{"formula": "C-site Si near the boundary between SiO2 and polar-face 4H-SiC", "case": "SiO2/4H-SiC(000-1) (C face) interface 2, site in the 4H-SiC 5.8 Å from the interface, 4 Si neighbours", "xc": "DFT-HSE06", "remark": "one site in one model; this method missed its lab check", "isotropic Si-29 hyperfine coupling of the atom with the most spin (charge state +1) [MHz]": -2.8}
{"formula": "V_O near the SiO2/Si0.75Ge0.25(110) interface, Si0.75Ge0.25 strained to Si", "case": "2-coordinated site (all Si) in amorphous SiO2, 2.6 Å away from interface 2", "xc": "DFT-HSE06", "remark": "one site in one model; this method missed its lab check", "isotropic Si-29 hyperfine coupling of the atom with the most spin (charge state +1) [MHz]": -1100.6}
{"formula": "regular Si-Si bond with added H and OH near the interface of nitrided SiO2 on Si(001)", "case": "in the silicon, 1.2 Å away from interface 1", "xc": "DFT-HSE06", "remark": "one site in one model; this method missed its lab check", "isotropic Si-29 hyperfine coupling of the atom with the most spin (charge state +1) [MHz]": -0.8}